Q: What does GGA-PBE give for Ba$_4$PbSn$_5$O$_{15}$ (P4/mmm, No. 123)?
A: The average electron effective mass is 0.17 m_0.